{"compound": "CoNi", "space_group": "Pmma", "method": "r2SCAN", "volume [Å^3/atom]": 10.6}
{"compound": "Ag2CuO4", "space_group": "#2", "method": "r2SCAN+U", "total magnetic moment per atom [μ_B/atom]": 0.00}
{"compound": "NbTeI", "space_group": "R3m", "system": "(11-26) surface", "method": "r2SCAN+rVV10", "remark": "may be polar", "surface formation energy [J/m2]": 0.42}
{"compound": "Nb19Ge5", "space_group": "P2/m", "system": "(10-1) surface", "method": "r2SCAN", "surface formation energy [J/m2]": 2.18}
{"compound": "Mn2CrTi2O8", "space_group": "#1", "method": "r2SCAN+U", "theoretical density [g cm⁻³]": 4.70, "energy relative to competing phases [meV atom⁻¹]": 55}
{"compound": "Cs2Hg3GeTe6", "space_group": "C2/c", "system": "temperature: 300", "method": "Boltzmann equation in PET-MAD, on a structure that the potential relaxed and DFT didn't", "average fractional linewidth Γ/ω at room temperature from the phonon BTE with an ML potential [%]": 12.00}
{"compound": "ReMnB4", "space_group": "Pmmn", "system": "(001) surface", "method": "r2SCAN", "surface formation energy [J/m2]": 2.77}
{"compound": "Cu3GaTiSe4", "space_group": "P-43m", "method": "HSE06", "formation enthalpy [eV/atom]": -0.60}
{"compound": "Na3W2O7", "space_group": "#14", "method": "r2SCAN+rVV10", "theoretical density [g cm⁻³]": 6.36, "energy relative to competing phases [meV atom⁻¹]": 41, "cohesive energy per atom [eV/atom]": 5.65, "density of states at the Fermi energy [per eV per atom]": 0.13}
{"compound": "Mn4BeB3", "space_group": "#44", "method": "r2SCAN", "volume [Å^3/atom]": 8.8}
{"compound": "Si2Te3", "space_group": "#5", "method": "r2SCAN", "total magnetic moment per atom [μ_B/atom]": 0.00}
{"compound": "TlAlTiSiO6", "space_group": "#88", "method": "r2SCAN+U", "total magnetic moment per atom [μ_B/atom]": 0.00}